First-principles data

ilmenite-type LiNbO3 [R-3], +2.25% uniaxial strain along [1-100] by vdW-DF-cx (remark: doubtful) → mean electron mass 2.19 m_e
Bi4Sb2Se3 [No. 164] by GLLB-SC → mean electron mass 0.11 m_e
C3H3IN2O3 [No. 11] by HSE06+D3(BJ) (remark: doubtful) → mean electron mass 6.10 m_e
SnPbCd2Br4I4 [No. 2] by rVV10 → mean electron mass 0.32 m_e
La2YIn3Se6 [C2/m] by r²SCAN → mean electron mass 0.74 m_e
C2H12Ga2N2 [No. 14], at 1.5 GPa by r2SCAN+D4 (remark: doubtful) → mean electron mass 1.48 m_e
PbZn5S4Te2 [R3] by PBEsol+D3(BJ) (remark: doubtful) → mean electron mass 0.30 m_e
SiI3At [No. 31], at 4 GPa by mTASK → mean electron mass 0.58 m_e